ωB97M(2)//PBE0-D3(BJ) predicts that the gas-phase reaction CH3N(CH3)CHCHN(CH3)CH3 → CH3N(CH3)CHCHNCH3 + CH3 has an enthalpy change for the reaction at 298 K of 250.6 kJ/mol. r²SCAN-D4//PBE0-D3(BJ) gives the gas-phase reaction Cu(hfac)(cod) → Cu(hfac) + cod (cod: 1,5-cyclooctadiene, hfac: hexafluoroacetylacetonate) (remark: not checked against measurements) an enthalpy change for the reaction at 298 K of 217.5 kJ/mol. r²SCAN-D4//ωB97X-D3(BJ) predicts that the gas-phase protolysis Mo(CH2CHCH2)Cp(CO)2 + HCl → MoCpCl(CO)2 + CH3CHCH2 (remark: the same calculation in ωB97M-V missed its lab check on transition metals' reaction enthalpies) has a molar reaction enthalpy Δ_rH at T = 298 K of 18.1 kJ/mol. CCSD(T)//ωB97X-D3(BJ) predicts that the bimolecular gas-phase insertion step SiCl2 + SiCl(CH3)3 → CH3Si(CH3)2SiCl3 has a molar reaction enthalpy Δ_rH at T = 298 K of -130.3 kJ/mol.